When a neutral Cl self-interstitial (Cl_i) in Na2ScAgCl6 in R3, #146 (30-atom cell) is calculated with r2SCAN+D3(BJ)-ATM, the cell spin magnetic moment is 1 μ_B and the largest local spin magnetic moment μ_spin is 0.284 μ_B.

When Nb substituting for V in MgVO3 in Cmcm (1 in 8) is calculated with r2SCAN+rVV10, the cell spin magnetic moment is 8 μ_B and the largest local spin magnetic moment μ_spin is 0.845 μ_B.

We ran PBEsol on Ge substituting for Ga (site 1 of 6) in InGa6P3As4 in R3m (1 in 18) (remark: doubtful: it relaxed to a cell whose proportions differ from the given one's by over 8%) and found that its cell spin magnetic moment is 0.374 μ_B and its largest local spin magnetic moment μ_spin is 0.055 μ_B.

We ran SOGGA on vanadium incorporated on the Hg sublattice in stannite Cu2HgGeS4 (1 in 5) and found that its cell spin magnetic moment is 2.927 μ_B and its largest local spin magnetic moment μ_spin is 2.297 μ_B.

When Br substituting for O (site 4 of 5) in alpha-SrSiO3 in C2/c (1 in 18) is calculated with PBEsol, the cell spin magnetic moment is 1 μ_B and the largest local spin magnetic moment μ_spin is 0.128 μ_B.

When a neutral P vacancy (VP) (site 2 of 4) in ordered AlP0.75As0.25 in Amm2, #38 (32-atom cell) is calculated with v2-sregTM (remark: doubtful), the cell spin magnetic moment is 0.325 μ_B and the largest local spin magnetic moment μ_spin is 0.033 μ_B.

When a neutral Ca self-interstitial (Ca_i) in ordered Sr0.5Ca0.5O in P4/mmm, #123 (32-atom cell) is calculated with AM05 (remark: doubtful), the cell spin magnetic moment is 0.242 μ_B and the largest local spin magnetic moment μ_spin is 0.113 μ_B.

When Fe incorporated on the Si sublattice (FeSi) in silica (SiO2) in I-42d, #122 (12.5% Fe) is calculated with optPBE-vdW, the cell spin magnetic moment is 4 μ_B and the largest local spin magnetic moment μ_spin is 3.086 μ_B.